1. Cs2KNp2S7 (space group I4/mmm, No. 139): r2SCAN+rVV10 energy of formation -1.4 eV per atom
2. La4InN (space group Cmcm): DFT (r2SCAN) energy of formation -0.8 eV per atom